1. CsCl-type ruthenium monosilicide: DFT (PBE) (remark: doubtful: it includes the strain energy of another functional's geometry) total energy with respect to the P213 structure 5.10 meV per atom
2. CoSi (Fm-3m): PW91 (remark: doubtful: it includes the strain energy of another functional's geometry) total energy with respect to the P213 structure 673.8 meV per atom
3. NiSi (P63/mmc), started as wurtzite: PW91 (remark: doubtful: it includes the strain energy of another functional's geometry) total energy with respect to the P213 structure 339.3 meV per atom
4. low quartz (silica): SCAN total energy with respect to the P213 structure -10.95 meV per atom